DFT results

AuB3 [P-6m2]; DFT-PBEsol; resistivity times mean free path, ρλ (along c): 30.46 10⁻¹⁶ Ω m²
ordered Ba0.75Ca0.25 [P4/mmm, No. 123], in the unit cell of Ba3Sr; DFT (r2SCAN); resistivity times mean free path, ρλ (along c): 39.82 10⁻¹⁶ Ω m²
Ba3MgAg2 [P4/mmm, No. 123], in the unit cell of Ca3MgAg2; DFT-PBEsol; resistivity times mean free path, ρλ (along c): 12.09 10⁻¹⁶ Ω m²
Pd3AgCu2 [P-3m1, No. 164]; DFT (r2SCAN); resistivity times mean free path, ρλ (along c): 13.49 10⁻¹⁶ Ω m²
LaCaPtAl [R3m]; DFT (r2SCAN); resistivity times mean free path, ρλ (along c): 90.21 10⁻¹⁶ Ω m²
NbNiGe [P4/nmm, No. 129]; DFT (r2SCAN); resistivity times mean free path, ρλ (along c): 7.490 10⁻¹⁶ Ω m²
Zr2Ti [I4/mmm, No. 139]; DFT-PBEsol; resistivity times mean free path, ρλ (along c): 6.476 10⁻¹⁶ Ω m²
MgYLu2O [P4/mmm], on the lattice of MgYSc2O; DFT (r2SCAN); resistivity times mean free path, ρλ (along c): 16.45 10⁻¹⁶ Ω m²